Computed values

AgGaOS (P2<sub>1</sub>/c, #14); hybrid DFT (HSE06); ε<sub>inf</sub> 4.94; refractive index n 2.22; birefringence 0.183; electronic zero-frequency reflectivity R(0) 0.144; electronic contribution to the polarizability 9.94 Å³ per formula unit
SbF<sub>5</sub> (antimony pentafluoride) (C2/c, #15); r2SCAN and r2SCAN+rVV10; ε<sub>inf</sub> 2.18; ionic contribution to the dielectric constant 3.29; refractive index n 1.48; birefringence 0.039; electronic zero-frequency reflectivity R(0) 0.037; electronic contribution to the polarizability 5.41 Å³ per formula unit
monoclinic lanthanum vanadite; PBEsol+U; ε<sub>inf</sub> 7.00; ionic contribution to the dielectric constant 17.9; refractive index n 2.65; birefringence 0.299; electronic zero-frequency reflectivity R(0) 0.204; electronic contribution to the polarizability 9.48 Å³ per formula unit
Cd(C<sub>2</sub>H<sub>6</sub>OS)<sub>2</sub>(SCN)<sub>2</sub> (P-1, #2); r2SCAN and r2SCAN+rVV10; ε<sub>inf</sub> 2.85; ionic contribution to the dielectric constant 1.60; refractive index n 1.69; birefringence 0.210; electronic zero-frequency reflectivity R(0) 0.066; electronic contribution to the polarizability 29.4 Å³ per formula unit